r2SCAN+rVV10 predicts that Cu/Cl/Si(100)-(2×1) (single Cu adatom, one Cl per dimer atom) (remark: this method missed its lab check on metal adatoms; may depend on the cell and k-mesh; one such structure, met by chance) has an E_ad from the free atom, after surface incorporation or rearrangement of -2.335 eV.
HSE06 on r2SCAN geometries predicts that an O atom (bonded to 1 In, 1 Ga and 1 Zn; 2.68 Å from the defect) at an O vacancy holding one H (charge -1; as H on metal; the missing O was bonded to 1 Ga and 2 Zn; nearest metals Zn at 1.6 Å, Zn at 1.9 Å, Ga at 2.0 Å, Zn at 2.9 Å and Ga at 3.3 Å) in amorphous In-Ga-Zn oxide (In:Ga:Zn = 1:1:2) (remark: such values missed their lab check; a learned potential made the glass; it may ionize in a larger cell; metals trap two of the electrons, and in HSE06 such forms are almost never as stable as charge +1) has a C_Q(¹⁷O) of 5.08 MHz.
PW6B95-D3(BJ)//ωB97X-D3(BJ) gives the homogeneous gas-phase silylation step CuCl + SiHCl3 → Cu(SiCl3) + HCl (remark: not checked against measurements) a Δ_rH(298 K) of 45.7 kJ/mol.
r2SCAN+rVV10 gives Ru(2 ML)/Pt(111) (pseudomorphic) (remark: the added element's arrangement is assumed) a WF of 4.7 eV.
r2SCAN+rVV10 gives the reaction C4H12NOSi* + H2O → C4H13NOSi + OH* at a full inhibitor layer of bis(dimethylamino)dimethylsilane (bound by SiMe2(NMe2)2 + H* → SiC4H12N* + C2H7N; 2.0 per nm²) on a-TiO2 with an OH site density of 4.1 sites/nm² (lateral cell area: 1.46 nm²) (remark: one patch of a glass that a learned potential made) a final-state (FS) bond length of the new H–O bond of 0.97 Å and a final-state (FS) bond length of the new O–Ti bond of 1.82 Å.
r2SCAN+rVV10 gives CF3COOH adsorbed on methylated amorphous SiO2 (a model of SiOCH), with 2.8 Si-CH3 and 1.4 OH per nm² (1.45 nm² cell) (remark: one patch of a glass that a learned potential made; the slab may have a lower form) a closest H···O contact, H of the molecule to O of the surface of 1.76 Å, a closest O···H contact, O of the molecule to H of the surface of 1.83 Å and a sum of the Bader net atomic charges over the adsorbed molecule of -0.02 e.
HSE06 on r2SCAN+rVV10 geometries predicts that monoclinic HfO2, space group P21/c, with Ti substituted on 18.8% of the cation sublattice (zero external stress, random alloy modelled by one Hf26Ti6O64 SQS) (remark: not checked against measurements) has a ΔE vs. Pca2_1 of -84.1 meV per formula unit.
RPBE//rev-vdW-DF2 gives the reaction SiH2I2* → SiH2I* + I* on Si-terminated ZrSi2(021) (axes c < a < b) (remark: the reactant is unbound in this method, so this means little; the top lies below the separated reactants or products) an activation barrier relative to the adsorbed reactant of -0.12 eV.